Calculated properties

gaseous CH2NH2, name: aminomethyl radical by binary-encounter-Bethe (BEB) theory on Hartree-Fock orbitals with an ωB97M-V threshold (remark: not checked against measurements) → electron-impact ionization rate coefficient (Maxwellian electrons, kT = 2 eV) 4.2e-16 m³/s, electron-impact ionization rate coefficient (Maxwellian electrons, kT = 3 eV) 2e-15 m³/s, electron-impact ionization rate coefficient (Maxwellian electrons, kT = 5 eV) 9.2e-15 m³/s, electron-impact ionization rate coefficient (Maxwellian electrons, kT = 10 eV) 4e-14 m³/s
gaseous AuMe, name: methylgold by binary-encounter-Bethe (BEB) theory on Hartree-Fock orbitals with an ωB97M-V threshold (remark: not checked against measurements; Hartree-Fock's electronic state may differ from DFT's) → electron-impact ionization rate coefficient (Maxwellian electrons, kT = 2 eV) 2.8e-16 m³/s, electron-impact ionization rate coefficient (Maxwellian electrons, kT = 3 eV) 2.2e-15 m³/s, electron-impact ionization rate coefficient (Maxwellian electrons, kT = 5 eV) 1.3e-14 m³/s, electron-impact ionization rate coefficient (Maxwellian electrons, kT = 10 eV) 6.7e-14 m³/s